First-principles data

| formula | space group | system | method | DOS near EF (about ±0.2 eV) [states/eV per atom] |
|---|---|---|---|---|
| LaNi2GeN | Cmcm | (100) surface, 3.7 Å film | DFT-HSE06 | 0.358 |